Relaxed structures from a DFT study of the aqueous cleavage of the Al-N bond of AlCl2(H2O)-NH2 (a cluster model of AlN) by acid hydrolysis with H3O⁺; 3 further explicit waters, hydrolysis

They can include metastable forms and fragments. Learned potentials proposed many of the starting structures.

The reactants' complex (1 Al, 2 Cl, 13 H, 1 N and 5 O atoms, charge +1, singlet), relaxed in B3LYP-D4 in a continuum of water:
22
pbc="F F F"
O 1.123 -1.146 -0.585
Al 1.107 0.29 0.731
Cl 2.062 -1.054 2.319
Cl 3.031 1.13 -0.18
N 0.988 1.803 2.041
O -0.653 -0.34 1.3
O 0.066 1.417 -0.528
O -0.98 -1.959 -2.047
O -2.225 0.085 -0.779
H 1.893 -1.176 -1.175
H 0.327 -1.426 -1.12
H 0.793 2.7 1.588
H 1.857 1.924 2.568
H 0.248 1.657 2.734
H -0.687 -1.206 1.738
H -1.41 -0.289 0.654
H 0.532 1.671 -1.341
H -0.836 1.093 -0.792
H -1.243 -2.876 -1.861
H -0.815 -1.93 -3.004
H -3.161 0.309 -0.895
H -2.016 -0.678 -1.367

The products' complex (1 Al, 2 Cl, 13 H, 1 N and 5 O atoms, charge +1, singlet), relaxed in B3LYP-D4 in a continuum of water:
22
pbc="F F F"
O -0.582 -1.18 -0.843
Al -0.734 0.316 -1.861
Cl 0.488 0.013 -3.609
Cl -2.82 0.508 -2.367
N 1.816 0.591 0.892
O -0.159 1.61 -0.831
O -1.488 1.641 1.585
O -1.651 -1.048 1.459
O 1.878 -2.016 -0.384
H -1.049 -1.173 0.082
H 0.335 -1.568 -0.704
H 1.13 1.067 0.258
H 1.416 0.52 1.835
H 2.691 1.124 0.936
H -1.063 1.738 0.699
H -0.018 2.492 -1.204
H -2.331 2.115 1.519
H -1.693 -0.062 1.592
H -2.57 -1.359 1.481
H 1.997 -0.362 0.523
H 1.978 -2.841 0.118
H 2.429 -2.125 -1.176
